Computed values

formula & system & method & remark & segregation energy from a substitutional site in bulk Rh (negative if bound) [eV] \\
\hline
Ni at the Rh(111)/TaN(0001) coincidence interface with N-terminated WC-type TaN & on the most loosely packed Rh site, 1.00 nm²/solute, 16:13 matched surface cells, rotated 13.9°, TaN strained by 1.5%/1.5% & DFT (r2SCAN) & not checked against measurements; an idealized interface, with no sites tried inside the TaN & -0.04 \\
fcc Rh Σ3(112)[1-10] symmetrical tilt grain boundary with Co solute & solute at the most compressed Rh site of the GB, 1 atom per 0.71 nm² & DFT (r2SCAN) & this method missed its lab check & 0.00 \\